First-principles data

r2SCAN meta-GGA gives the Al impurity in the coherent twin boundary (Σ3 [11̄0](111) symmetric tilt) of FCC Ir (substitutional (Ir replaced), solute loading 5.21 atoms per nm²) a shortest aluminum-iridium distance of 2.69 Å, an Al solute Bader net charge of 2.31 e and an extra boundary-normal displacement of the grains compared with the clean boundary (positive = expansion) of -0.03 Å.